{"compound": "CsTlZn2Sb2", "space_group": "P-3m1", "system": "(11-20) surface, 4.5 Å film", "method": "LDA", "remark": "doubtful: it includes the strain energy of another functional's geometry", "γ_surf [J/m2]": 0.44}
{"compound": "Ta2RuNiSn2", "space_group": "I-42d", "method": "MACE-MPA-0 (machine-learned potential)", "lowest ω_opt(Γ) (< 0 if imaginary) [cm⁻¹]": 77.64}
{"compound": "NbPd2", "system": "(110) thin film, thickness t ≈ 9 Å", "method": "LDA", "near-Fermi-level density of states (DOS, window half-width ≈ 0.2 eV) [states/eV per atom]": 0.810}
{"compound": "TiPt3S8", "space_group": "P-3m1", "system": "antimony substitutional on platinum (Sb_Pt) (site 1 of 2), substitution level 1/12", "method": "PET-OMat-S+D3(BJ) (machine-learned potential)", "substitutional energy [eV]": 0.84}
{"compound": "TaPtAl", "space_group": "F-43m", "method": "DD-r2SCANH", "theoretical band gap Eg [eV]": 1.06}
{"compound": "Mg2SeTe", "space_group": "R-3m", "system": "neutral selenium vacancy (V_Se), cell size N_atoms = 52", "method": "r2SCAN", "mean radial displacement of the defect's first coordination shell (positive outward) [angstrom]": -0.024, "greatest distance moved by any host atom [angstrom]": 0.051}
{"compound": "CuAsO4", "space_group": "I4_1md", "system": "(110) facet, film 9.0 angstroms in thickness", "method": "PBEsol+U", "electron affinity (EA) [eV]": 7.56}
{"compound": "Ni3Ge2", "space_group": "R-3m", "method": "SevenNet-l3i5 (machine-learned potential)", "lowest ω_opt(Γ) (< 0 if imaginary) [cm⁻¹]": 58.15}
{"compound": "Y3IrPtAgIn3", "space_group": "P3", "system": "neutral Ag-on-In antisite, 27-atom cell", "method": "r2SCAN+SOC", "near-Fermi-level density of states (DOS, window half-width ≈ 0.4 eV) [states/eV per atom]": 0.533}
{"compound": "BaPt4Al6", "space_group": "P-6m2", "method": "SOGGA", "near-Fermi-level density of states (DOS, window half-width ≈ 0.4 eV) [states/eV per atom]": 0.368}
{"compound": "YAl", "space_group": "Pm-3m", "system": "(110) facet, film 5.0 angstroms in thickness", "method": "r2SCAN+rVV10", "work function φ [eV]": 3.18}
{"compound": "Zr2NiAsP", "space_group": "P6_3/mmc", "system": "(11-20) facet, film 5.7 angstroms in thickness", "method": "r2SCAN+rVV10", "near-Fermi-level density of states (DOS, window half-width ≈ 0.2 eV) [states/eV per atom]": 0.609}
{"compound": "ZrSnO4", "space_group": "I4_1/a", "method": "HSE06", "volume [A^3/atom]": 11.4}
{"compound": "MoPd2Ge3", "space_group": "Pmc2_1", "system": "(110) facet, film 10.0 angstroms in thickness", "method": "PBEsol", "work function φ [eV]": 4.65}
{"compound": "TlHClBr", "space_group": "Cm", "system": "(010) surface, 15.0 Å film", "method": "PBEsol", "theoretical Eg^dir [eV]": 3.565}
{"compound": "MoVPt2Se8", "space_group": "P2", "method": "r2SCAN+rVV10", "remark": "doubtful", "formation energy from the elements [eV atom⁻¹]": -0.53}
{"compound": "MgZnTe2", "space_group": "Pm", "method": "PBEsol", "electron effective mass m* [m0]": 0.13}
{"compound": "Ca2LaZn3", "space_group": "P4/mmm", "system": "(101) surface, 10.3 Å film", "method": "WC", "remark": "doubtful: it includes the strain energy of another functional's geometry", "γ_surf [J/m2]": 1.21}
{"compound": "Ti3In", "space_group": "Pmmn", "system": "(100) facet, film 11.8 angstroms in thickness", "method": "MS-PBEl", "near-Fermi-level density of states (DOS, window half-width ≈ 0.2 eV) [states/eV per atom]": 1.103}
{"compound": "Ge4Si5C3", "space_group": "P3m1", "system": "antimony substitutional on germanium (Sb_Ge) (site 1 of 4), substitution level 1/12", "method": "GFN1-xTB (tight binding)", "near-Fermi-level density of states (DOS, window half-width ≈ 0.4 eV) [states/eV per atom]": 0.141}
{"compound": "TlNbOF4", "space_group": "C2", "system": "(100) facet, film 13.9 angstroms in thickness", "method": "HSE06", "theoretical band gap Eg [eV]": 4.81}
{"compound": "In3Ga2P5", "space_group": "Imm2", "method": "r2SCAN", "volume [A^3/atom]": 23.4}
{"compound": "MoCoNi", "space_group": "P3m1", "system": "(11-20) facet, film 6.5 angstroms in thickness", "method": "PBEsol", "near-Fermi-level density of states (DOS, window half-width ≈ 0.2 eV) [states/eV per atom]": 1.402, "spin polarisation near the Fermi level [%]": -13.55, "largest on-site spin moment [μ_B]": 1.181}
{"compound": "HgZn3S3Te", "space_group": "Cm", "system": "neutral sulfur vacancy (V_S) (site 3 of 3), relative to the pure elements, supercell of 32 atoms", "method": "r2SCAN", "E_f [eV]": 3.54}
{"compound": "Ag3Cu2Al5", "space_group": "Cm", "system": "gallium substitutional on aluminum (Ga_Al) (next to 1 Ag, 6 Al and 5 Cu), substitution level 1/15", "method": "HSE06", "near-Fermi-level density of states (DOS, window half-width ≈ 0.4 eV) [states/eV per atom]": 0.215}
{"compound": "Ba2Rh3PdSb4", "space_group": "P-4m2", "system": "neutral antimony vacancy (V_Sb) (site 3 of 3), cell size N_atoms = 30", "method": "rMS-RPBEl", "near-Fermi-level density of states (DOS, window half-width ≈ 0.4 eV) [states/eV per atom]": 0.566}
{"compound": "In4Bi3SbS8", "space_group": "R-3m", "method": "AM05", "theoretical band gap Eg [eV]": 0.00}
{"compound": "MgSc3S", "space_group": "Pm-3m", "method": "r2SCAN+rVV10", "near-Fermi-level density of states (DOS, window half-width ≈ 0.4 eV) [states/eV per atom]": 0.734}
{"compound": "LaYSc2Pt4", "space_group": "P4/mmm", "method": "vdW-DF2", "remark": "doubtful: it includes the strain energy of another functional's geometry", "YScPt2–LaScPt2 mixing energy (P4/mmm endmembers as reference) [meV per atom]": 15.55}
{"compound": "CuAg3Cd2Ge2Te8", "space_group": "C2", "method": "TM", "remark": "doubtful: it includes the strain energy of another functional's geometry", "formation energy from the elements [eV atom⁻¹]": -0.05}
{"compound": "Pd7Cu2", "space_group": "P-31m", "method": "PBEsol", "B0 [GPa]": 196}
{"compound": "VAgAl2", "space_group": "P4/mmm", "system": "(110) facet, film 7.8 angstroms in thickness", "method": "PBEsol", "work function φ [eV]": 4.44}